Computed values

## NiCl2/purge/SiCl4/purge/H2/purge thermal ALD cycle for Ni2Si on δ-Ni2Si(100) (Ni-terminated, axes ordered b < a < c), doses: 10 Pa for 2 s then 100 Pa for 10 s then 100 Pa for 10 s, with 5 s purges
a mean-field microkinetic model on rev-vdW-DF2 (worse than guessing on published processes) results
remark: this model missed its lab check; growth from the precursor alone may be false; by-products leave only because the model's crowding weakens their binding; unlimited, CVD-like growth from an endless supply of gas, off the film's composition
net Ni growth per cycle at 400 °C: 19 atoms/nm²
net Si growth per cycle at 400 °C: 0.12 atoms/nm²

## thermal ALD of NiSi on Ni/Si-terminated NiSi(111) from NiCp2, then SiH4, then H2, doses: 10 Pa for 2 s then 100 Pa for 10 s then 100 Pa for 10 s, with 5 s purges
a mean-field microkinetic model on r2SCAN+rVV10//rev-vdW-DF2 (worse than guessing on published processes) results
remark: this model missed its lab check; the model has no sink for the precursor's carbon, so any that stays limits growth; no growth of NiSi; that may be false, as this functional puts deposition too far uphill; not yet steady
net Ni growth per cycle at 100 °C: 0.00 atoms/nm²
net Si growth per cycle at 100 °C: 0.041 atoms/nm²

## thermal ALD of NiSi2 on Si-terminated NiSi2(111) from NiCp2, then SiHCl3, then H2, doses: 10 Pa for 2 s then 100 Pa for 10 s then 100 Pa for 10 s, with 5 s purges
a mean-field microkinetic model on rev-vdW-DF2 (worse than guessing on published processes) results
remark: this model missed its lab check; growth from the precursor alone may be false; the model has no sink for the precursor's carbon, so any that stays limits growth; saturation is unsure, as dense layers rebuild the surface; self-limited growth, off the film's composition
net Ni growth per cycle at 400 °C: 2.5 atoms/nm²
net Si growth per cycle at 400 °C: 1.2 atoms/nm²